| formula | space group | method | volume [Å³ per atom] |
|---|---|---|---|
| orthorhombic Li2Sr2Ge3 | No. 63 | r2SCAN | 23.4 |